Calculated properties

Mg2VO3 in Immm, uniaxial strain ∥ [010]: -1% by PBEsol => CBM effective mass 0.40 m_0
C18H12N2S2 in P-1 by HISS => CBM effective mass 2.98 m_0
ordered Al0.6Ga0.4N in I-4m2 by PBEsol => CBM effective mass 0.25 m_0
NiWO4 in P2/c, under an applied pressure of 2 GPa by PBEsol (remark: doubtful: the gap is so narrow that the bands may be inverted) => CBM effective mass 0.83 m_0
Ga2SiSe in I-42d by PBEsol (remark: doubtful) => CBM effective mass 0.07 m_0
Kr in Im-3m, under an applied pressure of 2 GPa by r²SCAN+D3(BJ) => CBM effective mass 0.40 m_0; vs experimental value: Kr (solid, Fm-3m) at ambient pressure: electron mass = 0.5 m_e (from Wannier series of methyl iodide impurity, impurity absorption spectra)
MgLu2SiSe6 in R-3 by PBEsol (remark: doubtful) => CBM effective mass 0.18 m_0
SbOBr in P4/nmm, +4.5% (001) biaxial strain by rev-vdW-DF2 => CBM effective mass 0.39 m_0